Simulation summary

When the (201) face of ordered Sc$_{2}$Se$_{0.5}$S$_{2.5}$ (C2/m) (outermost layer half a layer of Se, subsurface S) is calculated with r2SCAN, the vertical relaxation of surface selenium (negative towards the centre of the slab) is -0.10 Å.
When the (110) face of B2 YIr (outermost layer YIr, subsurface YIr) is calculated with r2SCAN, the vertical relaxation of surface iridium (negative towards the centre of the slab) is -0.18 Å and the vertical relaxation of surface yttrium (negative towards the centre of the slab) is 0.07 Å.